Computed values

Crystal, Symmetry, Case, Theory, Remark, Result, experimental value
intermetallic Ta6AlSn, No. 200, -, r²SCAN, -, ρ 14.21 g/cc; crystal binding energy relative to isolated atoms 6.93 eV atom⁻¹; density of states at the Fermi level 1.436 per eV per atom, -
W4Fe5B6 (tungsten iron boride), No. 127, -, r²SCAN, -, magnetic moment per atom 0.51 μB per atom, -
intermetallic FePtAl2, No. 123, -, r²SCAN, -, ρ 9.35 g/cc; decomposition energy (negative if stable) 99 meV atom⁻¹; crystal binding energy relative to isolated atoms 5.05 eV atom⁻¹; density of states at the Fermi level 0.27 per eV per atom, -
SrTiN2 (strontium titanium nitride), No. 129, (0 0 1) facet, r²SCAN, -, surface energy γ 0.75 J/m^2, -
theta-Al2O3, -, -, r²SCAN, -, static ε_r 8.3, Al2O3 (phase not stated): static permittivity = 9 (at 0.1 GHz)
intermetallic LiAu2Tl, No. 51, -, r²SCAN, -, ρ 11.45 g/cc; decomposition energy (negative if stable) 94 meV atom⁻¹; crystal binding energy relative to isolated atoms 2.85 eV atom⁻¹; density of states at the Fermi level 0.30 per eV per atom, -
LiPtRhO4 (lithium platinum rhodium oxide), No. 74, -, HSE, -, calculated E_g^dir 2.82 eV, -
Tl2O (thallium oxide), No. 166, -, HSE, -, assured N_v*K* for holes (HSE06) 26.2; assured valence-band density of states effective mass at the HSE06 level 2.48 m₀; HSE06 Fermi surface complexity factor for electrons 6.2; smallest principal electron effective mass (HSE06) 0.16 m₀; HSE06 electron effective mass along the heaviest direction 0.37 m₀; min[E_CB2(k) − E_CB1(k)] for k near the CBM (HSE06) 0.40 eV, -
KGa5SnP6, P3m1, (11-20) surface, r²SCAN, -, surface energy γ 0.86 J/m^2, -
SrTh2GeNb2O12, No. 15, -, r²SCAN, -, bulk modulus B_0 146 GPa, -
intermetallic Ni2Pd3, No. 2, -, r²SCAN, -, volume per atom 13.5 Å3/atom, -
TlFeO3 (thallium iron oxide), No. 62, -, r2SCAN+U, -, bulk modulus B_0 182 GPa, -
MnPdPt2O6, Cccm, -, Boltzmann equation in r2SCAN+U, "without scattering by electrons or spins; metallic, and in good metals electrons carry most of the heat; the lattice part leaves out scattering by electrons, so may be too high", "ratio of κ_ph along the most conductive direction to that along the least conductive (300 K, Boltzmann equation, r²SCAN+U) 1.71; r2SCAN+U BTE phonon thermal conductivity κ_ph in the direction of poorest heat conduction at 300 K 15.16 W/(m·K); r2SCAN+U direction-averaged lattice thermal conductivity κ_L at 300 K 21.1 W/(m·K)", -
SrCu2Se6 (strontium copper selenide), No. 58, -, r2SCAN+rVV10, -, ratio of the second-largest to the largest principal plasma energy 0.78; flat-surface solar absorptance 60 %; light transmittance τ_v of a layer of thickness 200 nm under daylight illumination 1 %; localized surface plasmon resonance quality factor −ε_1/ε_2 at 555 nm 0.00; reflectivity R(λ = 555 nm) 26 %; difference in %R between polarizations (λ = 555 nm) 3 points, -
Ti3Mn4Co5Ge4 (titanium manganese cobalt germanide), No. 160, -, r²SCAN, -, largest atomic magnetic moment 3.20 Bohr magnetons; μ_0M 0.30 T; magnitude of the spin polarisation P at the Fermi energy 100 %; magnetic energy difference ΔE = E_other − E_FM (lowest-energy other order) 24 meV per magnetic atom, -
KNaLiAs, P63mc, -, r²SCAN, -, ΔH_f -0.58 eV atom⁻¹, -